LDA run on BaPb3S4 (Cmmm), +1.6% uniaxial strain along [010], other dimensions held finished: calculated minimum direct energy gap = 0.853 eV
LDA run on Ca2MgS3 (#164) finished: calculated minimum direct energy gap = 3.162 eV